Simulation summary

When the reaction Mo(PhEt)2 → C16H19Mo* + H* (by C-H scission; Mo(PhEt)2 = bis(ethylbenzene)molybdenum) at a full inhibitor layer of butanal (bound by butanal → C4H7O* + ½ H2; 5.9 per nm²), less one molecule per cell, on bare Mo(110) (1.54 nm² cell, gas at 10 Pa) is calculated with transition-state theory on r2SCAN+rVV10 (remark: not checked against measurements; assumes that the H is carried off; with estimated vibrations), the log10 of the net rate per site in s⁻¹ at 150 °C, for this reaction in the absence of competing ones is -13.9, the log10 of the net rate per site in s⁻¹ at 250 °C, for this reaction in the absence of competing ones is -11.7 and the log10 of the net rate per site in s⁻¹ at 350 °C, for this reaction in the absence of competing ones is -10.1. We ran transition-state theory on r2SCAN+rVV10 on the reaction IMe → C5H7N2* + H* (by C-H scission; IMe = 1,3-dimethylimidazol-2-ylidene) on clean (0001) surface of ruthenium (10 Pa gas pressure, 1.01 nm² cell) (remark: this method missed its lab check on sticking probabilities; assumes that the H is carried off) and found that its log10 of the net rate per site in s⁻¹ at 150 °C, for this reaction in the absence of competing ones is 4.4, its log10 of the net rate per site in s⁻¹ at 250 °C, for this reaction in the absence of competing ones is 4.4, its log10 of the net rate per site in s⁻¹ at 350 °C, for this reaction in the absence of competing ones is 4.3 and its log10 of the net rate per site in s⁻¹ at 450 °C, for this reaction in the absence of competing ones is 4.3. When the reaction N-H* + MoO2Cl2 → N-MoO2Cl* + HCl at a full inhibitor layer of 2,2,6,6-tetramethyl-3,5-heptanedione (enol) (bound by Hthd + NH2* → C11H19O2* + NH3; 1.7 per nm²) on a-Si3N4 with 4.3 NH2/nm² and 4.3 NH/nm² (10 Pa gas pressure, 1.16 nm² cell) is calculated with transition-state theory on HSE06-D3(BJ)//r2SCAN+rVV10 (remark: not checked against measurements; from a constrained structure, not a true saddle; its edge-sharing tetrahedra may be unusually reactive; one patch of a glass that a learned potential made; the slab has a lower form; with estimated vibrations), the log10 of the net rate per site in s⁻¹ at 250 °C, for this reaction in the absence of competing ones is -11.8, the log10 of the net rate per site in s⁻¹ at 400 °C, for this reaction in the absence of competing ones is -9.2 and the log10 of the net rate per site in s⁻¹ at 550 °C, for this reaction in the absence of competing ones is -7.5. When the reaction BuSH → SH* + C4H9* (BuSH = butanethiol) on bare TiN(100) surface (10 Pa gas pressure, 1.16 nm² cell) is calculated with transition-state theory on optB88-vdW//r2SCAN+rVV10 (remark: r2SCAN+rVV10 missed its lab check on sticking probabilities; the product can fall back, so it assumes a further step that takes 1 s; with estimated vibrations), the log10 of the net rate per site in s⁻¹ at 150 °C, for this reaction in the absence of competing ones is 1.0, the log10 of the net rate per site in s⁻¹ at 250 °C, for this reaction in the absence of competing ones is 0.2, the log10 of the net rate per site in s⁻¹ at 350 °C, for this reaction in the absence of competing ones is -1.9 and the log10 of the net rate per site in s⁻¹ at 450 °C, for this reaction in the absence of competing ones is -3.5. When the reaction [C2H3O2]* + Ru(EtCp)2 → EtCp* + [C2H3O2]Ru(EtCp) (Ru(EtCp)2 = bis(ethylcyclopentadienyl)ruthenium) at a full inhibitor layer of acetic acid (bound by AcOH + OH* → C2H3O2* + H2O; 3.4 per nm²) on amorphous SiO2 film surface with an areal OH density of 4.1/nm² (10 Pa gas pressure, 1.45 nm² cell) is calculated with transition-state theory on ωB97M-V//r2SCAN+rVV10 (remark: not checked against measurements; from a constrained structure, not a true saddle; one patch of a glass that a learned potential made; the slab has a lower form; with estimated vibrations), the log10 of the net rate per site in s⁻¹ at 150 °C, for this reaction in the absence of competing ones is -34.4, the log10 of the net rate per site in s⁻¹ at 250 °C, for this reaction in the absence of competing ones is -28.4 and the log10 of the net rate per site in s⁻¹ at 350 °C, for this reaction in the absence of competing ones is -24.4. We ran transition-state theory on optB88-vdW//r2SCAN+rVV10 on the reaction [C5H4N]* + MoO2Cl2 → Cl* + [C5H4N]MoO2Cl* at a full inhibitor layer of pyridine (bound by pyridine → C5H4N* + ½ H2; 4.7 per nm²) on clean (111) surface of copper (10 Pa gas pressure, 1.48 nm² cell) (remark: not checked against measurements; from a constrained structure, not a true saddle; the adsorbed precursor is ionized, so this holds only at about one per cell; the product can fall back, so it assumes a further step that takes 1 s; with estimated vibrations) and found that its log10 of the net rate per site in s⁻¹ at 250 °C, for this reaction in the absence of competing ones is -17.2, its log10 of the net rate per site in s⁻¹ at 400 °C, for this reaction in the absence of competing ones is -16.2 and its log10 of the net rate per site in s⁻¹ at 550 °C, for this reaction in the absence of competing ones is -15.5. When the reaction Si-H* + SiMe3(NMe2) → Si-SiMe3* + HNMe2 (SiMe3(NMe2) = (dimethylamino)trimethylsilane) on Si(100)-(2×1), with one NH2 and one H on each dimer, and every NH2 on the same side of the row (1.18 nm² cell, gas at 10 Pa) is calculated with transition-state theory on rev-vdW-DF2//r2SCAN+rVV10 (remark: this method missed its lab check on sticking probabilities; a higher saddle may lie on the way; the saddle covers only part of the step; with estimated vibrations), the log10 of the net rate per site in s⁻¹ at 150 °C, for this reaction in the absence of competing ones is -15.4, the log10 of the net rate per site in s⁻¹ at 250 °C, for this reaction in the absence of competing ones is -13.1, the log10 of the net rate per site in s⁻¹ at 350 °C, for this reaction in the absence of competing ones is -11.5 and the log10 of the net rate per site in s⁻¹ at 450 °C, for this reaction in the absence of competing ones is -10.4. We ran transition-state theory on r2SCAN+rVV10 on the reaction Hf(NMe2)4 → C8H23HfN4* + H* (by C-H scission; Hf(NMe2)4 = tetrakis(dimethylamido)hafnium) at a full inhibitor layer of benzenethiol (bound by PhSH → C6H5* + S* + ½ H2; 2.0 per nm²), less one molecule per cell, on clean (110) surface of tungsten (10 Pa gas pressure, 1.48 nm² cell) (remark: not checked against measurements; assumes that the H is carried off; with estimated vibrations) and found that its log10 of the net rate per site in s⁻¹ at 150 °C, for this reaction in the absence of competing ones is 4.1, its log10 of the net rate per site in s⁻¹ at 250 °C, for this reaction in the absence of competing ones is 4.1 and its log10 of the net rate per site in s⁻¹ at 350 °C, for this reaction in the absence of competing ones is 3.8. We ran transition-state theory on ωB97M-V//r2SCAN+rVV10 on the reaction O-H* + Ru(EtCp)2 → O-Ru(EtCp)* + EtCpH (Ru(EtCp)2 = bis(ethylcyclopentadienyl)ruthenium) at a full inhibitor layer of butanethiol (bound by BuSH + OH* → C4H9S* + H2O; 3.3 per nm²) on amorphous HfO2 film surface with an areal OH density of 6.7/nm² (10 Pa gas pressure, 1.19 nm² cell) (remark: not checked against measurements; from a constrained structure, not a true saddle; one patch of a glass that a learned potential made; the separated products may be too high; with estimated vibrations) and found that its log10 of the net rate per site in s⁻¹ at 150 °C, for this reaction in the absence of competing ones is -12.0, its log10 of the net rate per site in s⁻¹ at 250 °C, for this reaction in the absence of competing ones is -10.0 and its log10 of the net rate per site in s⁻¹ at 350 °C, for this reaction in the absence of competing ones is -8.7. We ran transition-state theory on rev-vdW-DF2//r2SCAN+rVV10 on the reaction Mo(CO)5* + H2 → Mo(CO)4(H2)* + CO on AlN(0001), with NH2 on three in four of the top Al atoms and NH3 on the rest, carrying the product of Mo(CO)6 → Mo(CO)5* + CO (10 Pa gas pressure, 1.00 nm² cell) (remark: not checked against measurements; a lower path may exist; the ligand could probably leave far faster unaided; the polar slab has an unscreened field; the saddle may be that of another motion) and found that its log10 of the net rate per site in s⁻¹ at 150 °C, for this reaction in the absence of competing ones is -9.4, its log10 of the net rate per site in s⁻¹ at 250 °C, for this reaction in the absence of competing ones is -6.2, its log10 of the net rate per site in s⁻¹ at 350 °C, for this reaction in the absence of competing ones is -4.0 and its log10 of the net rate per site in s⁻¹ at 450 °C, for this reaction in the absence of competing ones is -2.5. We ran transition-state theory on HSE06-D3(BJ)//r2SCAN+rVV10 on the reaction O-H* + Ru(acac)2(CO)2 → O-Ru(acac)(CO)2* + Hacac (Ru(acac)2(CO)2 = bis(acetylacetonato)dicarbonylruthenium) on Cu2O(100) with 5.6 bridging OH per nm² (a model of copper's native oxide) (1.43 nm² cell, gas at 10 Pa) (remark: r2SCAN+rVV10 missed its lab check on sticking probabilities; a higher saddle may lie on the way; an unconfirmed saddle; from a constrained structure, not a true saddle) and found that its log10 of the net rate per site in s⁻¹ at 150 °C, for this reaction in the absence of competing ones is -3.9, its log10 of the net rate per site in s⁻¹ at 250 °C, for this reaction in the absence of competing ones is -3.4, its log10 of the net rate per site in s⁻¹ at 350 °C, for this reaction in the absence of competing ones is -3.4 and its log10 of the net rate per site in s⁻¹ at 450 °C, for this reaction in the absence of competing ones is -3.4. When the reaction O-H* + HfCp2Me2 → O-Hf(C5H5)2Me* + CH4 (HfCp2Me2 = bis(cyclopentadienyl)dimethylhafnium) on amorphous Ta2O5 film surface with an areal OH density of 4.7/nm² (10 Pa gas pressure, 1.27 nm² cell) is calculated with transition-state theory on HSE06-D3(BJ)//r2SCAN+rVV10 (remark: r2SCAN+rVV10 missed its lab check on sticking probabilities; one patch of a glass that a learned potential made; the saddle covers only part of the step; the slab has a lower form), the log10 of the net rate per site in s⁻¹ at 150 °C, for this reaction in the absence of competing ones is 4.1, the log10 of the net rate per site in s⁻¹ at 250 °C, for this reaction in the absence of competing ones is 4.1, the log10 of the net rate per site in s⁻¹ at 350 °C, for this reaction in the absence of competing ones is 4.1 and the log10 of the net rate per site in s⁻¹ at 450 °C, for this reaction in the absence of competing ones is 4.0. We ran transition-state theory on optB88-vdW//r2SCAN+rVV10 on the reaction Ru(acac)2(CO)2 → Ru(acac)2(CO)* + CO (Ru(acac)2(CO)2 = bis(acetylacetonato)dicarbonylruthenium) on amorphous MoO3 with an OH density of 4.1 nm⁻², as a model of native Mo oxide (10 Pa gas pressure, 1.46 nm² cell) (remark: r2SCAN+rVV10 missed its lab check on sticking probabilities; an upper limit; from a constrained structure, not a true saddle; its electronic state is in doubt; one patch of a glass that a learned potential made; with estimated vibrations) and found that its log10 of the net rate per site in s⁻¹ at 150 °C, for this reaction in the absence of competing ones is -10.0, its log10 of the net rate per site in s⁻¹ at 250 °C, for this reaction in the absence of competing ones is -8.9, its log10 of the net rate per site in s⁻¹ at 350 °C, for this reaction in the absence of competing ones is -8.2 and its log10 of the net rate per site in s⁻¹ at 450 °C, for this reaction in the absence of competing ones is -7.6. When the reaction PH3 → PH2* + H* on clean Si0.5Ge0.5(100)-p(2×2) with buckled dimers (10 Pa gas pressure, 1.22 nm² cell) is calculated with transition-state theory on rev-vdW-DF2//r2SCAN+rVV10 (remark: this method missed its lab check on sticking probabilities; a by-product's leaving isn't counted; a lower path may exist; one random arrangement of the alloy; the product can fall back, so it assumes a further step that takes 1 s), the log10 of the net rate per site in s⁻¹ at 150 °C, for this reaction in the absence of competing ones is 3.8, the log10 of the net rate per site in s⁻¹ at 250 °C, for this reaction in the absence of competing ones is 1.2, the log10 of the net rate per site in s⁻¹ at 350 °C, for this reaction in the absence of competing ones is -0.8 and the log10 of the net rate per site in s⁻¹ at 450 °C, for this reaction in the absence of competing ones is -2.2. When the reaction RuO4 → Ru* + O* + O* + O* + O* (in which further bonds part too) on clean (001) surface of C54-TiSi2 (10 Pa gas pressure, 1.57 nm² cell) is calculated with transition-state theory on r2SCAN+rVV10 (remark: this method missed its lab check on sticking probabilities; a higher saddle may lie on the way; a lower path may exist; includes a rearrangement of the surface; other bonds change too; the adsorbed molecule has a nearly broken bond; the slab has a lower form), the log10 of the net rate per site in s⁻¹ at 150 °C, for this reaction in the absence of competing ones is 4.3, the log10 of the net rate per site in s⁻¹ at 250 °C, for this reaction in the absence of competing ones is 4.3, the log10 of the net rate per site in s⁻¹ at 350 °C, for this reaction in the absence of competing ones is 4.2 and the log10 of the net rate per site in s⁻¹ at 450 °C, for this reaction in the absence of competing ones is 4.2. We ran transition-state theory on r2SCAN+rVV10 on the reaction O-H* + Ru(tmm)(CO)3 → O-Ru(CO)3(tmm·H)* (Ru(tmm)(CO)3 = tricarbonyl(trimethylenemethane)ruthenium) on wz-CoO(0001) with 5.7 bridging OH nm⁻², as a model of the native oxide on cobalt (10 Pa gas pressure, 1.40 nm² cell) (remark: this method missed its lab check on sticking probabilities; the product can fall back, so it assumes a further step that takes 1 s; the saddle may be that of another motion; with estimated vibrations) and found that its log10 of the net rate per site in s⁻¹ at 150 °C, for this reaction in the absence of competing ones is -7.3, its log10 of the net rate per site in s⁻¹ at 250 °C, for this reaction in the absence of competing ones is -8.6, its log10 of the net rate per site in s⁻¹ at 350 °C, for this reaction in the absence of competing ones is -9.4 and its log10 of the net rate per site in s⁻¹ at 450 °C, for this reaction in the absence of competing ones is -10.0. We ran transition-state theory on r2SCAN+rVV10 on the reaction C6H6N* + H* → aniline at a full inhibitor layer of aniline (bound by aniline + OH* → C6H6N* + H2O; 4.5 per nm²) on amorphous Al2O3 film surface with an areal OH density of 7.2/nm² (1.11 nm² surface unit cell) (remark: this method missed its lab check on layers' densities and losses; one patch of a glass that a learned potential made; the loss may only thin the layer; the slab has a lower form) and found that its log10 of the net rate per site in s⁻¹ at 150 °C, for this reaction in the absence of competing ones is 0.8, its log10 of the net rate per site in s⁻¹ at 250 °C, for this reaction in the absence of competing ones is 4.2, its log10 of the net rate per site in s⁻¹ at 350 °C, for this reaction in the absence of competing ones is 6.6 and its log10 of the net rate per site in s⁻¹ at 450 °C, for this reaction in the absence of competing ones is 8.2. We ran transition-state theory on HSE06-D3(BJ)//r2SCAN+rVV10 on the reaction MoCp2H2 → MoH(C5H5)2* + H* (MoCp2H2 = bis(cyclopentadienyl)dihydridomolybdenum) on amorphous WO3 with 4.1 × 10¹⁴ OH/cm² (model of W native oxide) (10 Pa gas pressure, 1.46 nm² cell) (remark: r2SCAN+rVV10 missed its lab check on sticking probabilities; a higher saddle may lie on the way; an unconfirmed saddle; one patch of a glass that a learned potential made; the product can fall back, so it assumes a further step that takes 1 s; with estimated vibrations) and found that its log10 of the net rate per site in s⁻¹ at 150 °C, for this reaction in the absence of competing ones is -9.7, its log10 of the net rate per site in s⁻¹ at 250 °C, for this reaction in the absence of competing ones is -9.5, its log10 of the net rate per site in s⁻¹ at 350 °C, for this reaction in the absence of competing ones is -10.3 and its log10 of the net rate per site in s⁻¹ at 450 °C, for this reaction in the absence of competing ones is -10.8.